With r2SCAN meta-GGA, we obtain for the (11-20) face of Ba1 In2 Ir1 [R3m, no. 160] (7.0 Å film) a surface energy per unit area of 0.70 J m-2.
With DFT (PBEsol), we obtain for the (100) surface of SrIrPdGa2 [P4/nmm] (8.7 Å film) a surface energy per unit area of 1.12 J m-2.
With DFT-LDA, we obtain for the (11-20) face of Ba1 Cu2 Ni1 [R3m, no. 160] (10.4 Å film) (remark: doubtful: it includes the strain energy of another functional's geometry) a surface energy per unit area of 1.10 J m-2.
Calculations on the (110) face of Ag1 Bi1 Sr2 [Fm-3m, no. 225] (11.2 Å film) with HSE06 hybrid DFT (remark: doubtful: it includes the strain energy of another functional's geometry) yield a surface energy per unit area of 0.53 J m-2.
With MACE-MPA-0 (machine-learned potential), we obtain for the (001) surface of HfFeGe [P4/nmm] (6.2 Å film) a surface energy per unit area of 1.19 J m-2.
With optPBE-vdW, we obtain for the (100) face of Ca1 Co1 P2 Rh1 [I-4m2, no. 119] (3.9 Å film) (remark: doubtful: it includes the strain energy of another functional's geometry) a surface energy per unit area of 1.30 J m-2.
Calculations on the (001) face of In1 O4 Ru1 [P2/c, no. 13] (7.8 Å film) with HSEsol (remark: not the ground state; doubtful: it includes the strain energy of another functional's geometry) yield a surface energy per unit area of 1.51 J m-2.
Calculations on the (010) face of Cd2 Hg1 S3 [Cmc21, no. 36] (10.8 Å film) with SevenNet-0+D3(BJ) (machine-learned potential) yield a surface energy per unit area of 0.45 J m-2.